SevenNet-0 (machine-learned potential) predicts that La2NiP (space group Pnma, orthorhombic) has a G_VRH of 15.95 GPa, a Young's modulus (Voigt–Reuss–Hill average) of 43.72 GPa, a Poisson's ratio ν_H in the Hill approximation of 0.370, a longitudinal wave speed c_L in a polycrystal of 3.484 km s⁻¹, a shear sound speed (polycrystalline) of 1.581 km s⁻¹ and a Debye temperature Θ_D from the average sound velocity of 184.2 K.
rVV10 predicts that C6H3F3 (space group C2/c, monoclinic) has an electron band mass of 3.09 m0.
r2SCAN predicts that PbZn2SnS4 (space group Pmmm, orthorhombic) has a calculated bandgap of 0.00 eV.
PET-MAD-S 1.6 (machine-learned potential) predicts that CaLaGeSn (space group Amm2) has a lowest optical phonon frequency at Γ (imaginary shown as negative) of 70.89 cm-1.
PBEsol predicts that UCoP2 (space group P4/nmm) (+3% uniaxial strain along [001]) (remark: doubtful) has a magnetic moment per atom of 0.49 μB/atom.
r2SCAN predicts that Au3Cu3Sn2 (space group Pmmm) has an enthalpy of formation of 0.04 eV atom⁻¹.
WC predicts that SbNO (space group Cc, monoclinic) has a directionally averaged hole effective mass (harmonic mean) of 2.784 m0.
PBEsol gives RbK2Cu3Sb2 (space group R-3m, rhombohedral) (at the lattice parameters of RbK2Cu3As2) a G_VRH of 18.26 GPa, a Young's modulus (Voigt–Reuss–Hill average) of 47.73 GPa, an elastic constant C11 of 60.97 GPa, an elastic constant C12 of 31.73 GPa and an elastic constant C13 of 28.44 GPa.
HSE06 gives Ti4Rh4Sb3As (space group P-43m, cubic) a mass per unit volume of 7.981 g/cm³, a mean nearest-neighbor separation of 2.585 Å, a unit cell dimension a of 6.010 Å and a mean bond length between the Sb site and its 4 nearest neighbours of 2.620 Å.
AM05 predicts that Zr6N6TeS2 (space group P-31m) has an enthalpy of formation of -1.78 eV atom⁻¹.
rVV10 predicts that monoclinic ferrocene (C10H10Fe) (at p = 1 GPa) has a mean atomic volume of 8.3 A^3/atom.
LDA gives Ba6SnO8 (space group Fm-3m, cubic) (ε_biax = +3% in the (001) plane, all other strains zero) a calculated bandgap of 1.58 eV.
r2SCAN predicts that NbTiW4CN5 (space group Pm) has a mean bond length between the Ti site and its 6 nearest neighbours of 2.179 Å.
GFN1-xTB (tight binding) predicts that Sn (space group Cmcm) (+3% biaxial strain in the (001) plane, other dimensions held) has a strain energy of 23.02 meV atom⁻¹ and a mean biaxial stress (tension positive) of 3.100 GPa.
OFR2 predicts that Ge3Si5C8 (space group P3m1) has a calculated bandgap of 0.00 eV.
PBEsol gives La3CuPbS7 (space group P63) a Debye temperature Θ_D from the average sound velocity of 268.6 K.
PBEsol gives TiTaNi5Pt (space group Pmm2) a bulk modulus B of 235 GPa.
r2SCAN predicts that Ni2AuCuIn8 (space group P422, tetragonal) (sheared by +2.25% between the [001] and [110] axes) has a mean nearest-neighbor separation of 2.694 Å, a min. Cu–1NN distance of 2.655 Å and a longest center-to-vertex distance in the Cu coordination polyhedron of 2.964 Å.
r2SCAN gives Ti3Ga (space group I4/mmm, tetragonal) a D(E) averaged from about 0.2 eV below to about 0.2 eV above E_F of 0.845 states/eV per atom and an average v_F of 2.736 10⁵ m/s.
LDA predicts that LaReIn5 (space group P4/mmm, tetragonal) has a D(E) averaged from about 0.2 eV below to about 0.2 eV above E_F of 0.519 states/eV per atom.
mBEEF predicts that stannite BeCu2SnS4 (remark: doubtful: it includes the strain energy of another functional's geometry) has an enthalpy of formation of -0.55 eV atom⁻¹.
HSE12s+SOC predicts that LaAuZn (space group Pnma, orthorhombic) has a D(E) averaged from about 0.4 eV below to about 0.4 eV above E_F of 0.562 states/eV per atom.
PBEsol+DMFT predicts that hexagonal Ni3N (+1% [1-100] uniaxial strain) has a maximum PM-phase persistent d-shell moment of 0.107 Bohr magnetons, a maximum equal-time d-shell moment of 1.073 Bohr magnetons and a quasiparticle mass renormalization of 1.547.
HSE06 predicts that Cs2CuAuC4 (space group P4/mmm, tetragonal) has a calculated bandgap of 2.76 eV.
PBEsol gives MnCo6 (space group C2/m, monoclinic) (remark: doubtful) a mean atomic volume of 10.3 A^3/atom.
r2SCAN predicts that AgCu2BiF8 (space group I-4, tetragonal) (-3.6% [110] uniaxial strain) has a strain energy of 5.459 meV atom⁻¹.
r2SCAN gives MgNi5Sn (space group P4/mmm, tetragonal) (at the lattice parameters of MgPd5Sn) a D(E) averaged from about 0.2 eV below to about 0.2 eV above E_F of 0.817 states/eV per atom, a spin polarization P close to the Fermi level of -63.35 %, a G_VRH of 21.21 GPa, a Young's modulus (Voigt–Reuss–Hill average) of 52.51 GPa, an elastic constant C11 of 49.02 GPa and an elastic constant C12 of 15.87 GPa.
rVV10 gives C10H8N2Se2 (space group P21/c) a mean atomic volume of 11.1 A^3/atom.
r2SCAN gives In4BAs3Sb2 (space group Cm, monoclinic) (under biaxial strain of +1% in the (001) plane) a mean atomic volume of 27.7 A^3/atom.
PBEsol predicts that Y4CNS2 (space group P2/m, monoclinic) (under biaxial strain of -0.8% in the (001) plane) has a calculated bandgap of 0.00 eV.
HSE06 gives CsCa2BiO5 (space group Immm) an electron band mass of 0.53 m0.
r2SCAN gives Mg3Al2SiO8 (space group Cm) a directionally averaged hole effective mass (harmonic mean) of 3.453 m0.